Simulation summary

Task: estimate the r2SCAN+rVV10 result for tetragonal Ta4Mn in I4/m.
Answer: computed band gap 0.00 eV

Task: estimate the HSE06 result for a (100)-oriented film of Ti2ZnAl3 (thickness ≈ 8 Å, indices referred to the ordered cell, In substituted for the outermost Al).
Answer: computed band gap 0.00 eV

Task: estimate the HSE06 result for a (001) film of Mo (about 8 Å thick, with W for the outermost Mo).
Answer: computed band gap 0.00 eV

Q: What does rMS-RPBEl give for orthorhombic K2AgAuC4 in Pmmm?
A: The computed band gap is 2.44 eV.

Task: estimate the HSE06 result for a hexagonal Zr3Ir2AuAl3(10-10) slab in P-62m (film 18.9 angstroms in thickness).
Answer: computed band gap 0.00 eV

Q: What does HSE06 give for a tetragonal Ti3Pd4(001) slab in I4/mmm (film 10.2 angstroms in thickness)?
A: The computed band gap is 0.00 eV.

Task: estimate the HSE06 result for tetragonal SrIr2SnSb in P4/nmm.
Answer: computed band gap 0.00 eV

Q: What does HSE06 give for a rhombohedral Mo6Ni7(10-11) slab in R-3m (film 12.1 angstroms in thickness)?
A: The computed band gap is 0.00 eV.